DFT results

## gaseous Mo(CO)2⁻, doublet, anion of: dicarbonylmolybdenum
ωB97X-D3(BJ) results
Hirshfeld charge on the Mo atom: -0.10 e
Hirshfeld charge on each carbonyl ligand: -0.45 e
Hirshfeld spin population on the Mo atom: 1.07
Hirshfeld spin population on each carbonyl ligand: -0.03

## gaseous MoCp2(OMe)⁺, singlet, cation of: bis(cyclopentadienyl)(methoxo)molybdenum
ωB97X-D3(BJ) results
Hirshfeld charge on the Mo atom: 0.60 e
least positive Hirshfeld charge on one cyclopentadienyl ligand: 0.23 e
most positive Hirshfeld charge on one cyclopentadienyl ligand: 0.24 e
Hirshfeld charge on the methoxo ligand: -0.06 e